First-principles data

ZnInGaO$_4$ (R3m), vanadium-on-Zn substitution, modeled as ordered, defect of charge +1 with 2 unpaired spins, ignoring phonon scattering by free carriers, mean over all directions
functional: HSE06 (partly with r²SCAN force constants) + T-matrix and Boltzmann transport
remark: the same calculation in r2SCAN missed its lab check on dopants that give free carriers; the defect's scattering is probably a little low; leaves out scattering by the defect's spin or reorientation; the real, disordered material conducts heat much less well
defect concentration at which κ$_{latt}$(300 K) is 10% below its defect-free value: 2.4e+20 per cm³

wurtzite AlN (P6$_3$mc), Ce-on-Al substitution (Ce$_{Al}$), charge state 0, 1 unpaired electron, isotropic average
functional: r²SCAN + T-matrix and Boltzmann transport
remark: this method missed its lab check; leaves out scattering by the defect's spin or reorientation
defect concentration at which κ$_{latt}$(300 K) is 10% below its defect-free value: 1.5e+18 per cm³
defect concentration at which κ$_{latt}$(300 K) is 50% below its defect-free value: 3.5e+19 per cm³

beta-Si3N4 (P63/m), interstitial Pt, neutral, averaged over directions
functional: r²SCAN + T-matrix and Boltzmann transport
remark: this method missed its lab check; may not be converged in the phonon mesh; the change in the bonds probably reaches beyond the atoms calculated; this method makes the pure crystal's conductivity far too high; a defect's relative effect may be much too large
defect concentration at which κ$_{latt}$(300 K) is 10% below its defect-free value: 5.5e+18 per cm³
defect concentration at which κ$_{latt}$(300 K) is 50% below its defect-free value: 1e+20 per cm³

sphalerite ZnTe, Sb-on-Zn substitution (Sb$_{Zn}$), q = +1, no scattering by free electrons or holes
functional: HSE06 (partly with r²SCAN force constants) + T-matrix and Boltzmann transport
remark: the same calculation in r2SCAN missed its lab check on dopants that give free carriers; the defect's scattering is probably a little low; from a small supercell, whose images affect the defect strongly
defect concentration at which κ$_{latt}$(300 K) is 10% below its defect-free value: 9.3e+17 per cm³
defect concentration at which κ$_{latt}$(300 K) is 50% below its defect-free value: 4.1e+19 per cm³

zinc blende GaSb (F$\bar{4}$3m), H interstitial defect (H$_{i}$), q = +1, no scattering by free electrons or holes
functional: r²SCAN + T-matrix and Boltzmann transport
remark: this method missed its lab check on dopants that give free carriers; the defect's scattering is probably a little low; rough, as an atom is too loosely held to be harmonic
defect concentration at which κ$_{latt}$(300 K) is 10% below its defect-free value: 2.1e+19 per cm³
defect concentration at which κ$_{latt}$(300 K) is 50% below its defect-free value: 3.6e+20 per cm³

4H-SiC (P6$_3$mc), La-on-C substitution (La$_{C}$), 4H stacking, hexagonal C position, Q = +3, La relaxed off-centre, free-carrier scattering not included, orientation-averaged
functional: HSE06 (partly with r²SCAN force constants) + T-matrix and Boltzmann transport
remark: the same calculation in r2SCAN missed its lab check on dopants that give free carriers; the defect's scattering is probably a little low; from a small supercell, whose images affect the defect strongly
defect concentration at which κ$_{latt}$(300 K) is 10% below its defect-free value: 1e+18 per cm³
defect concentration at which κ$_{latt}$(300 K) is 50% below its defect-free value: 1.6e+19 per cm³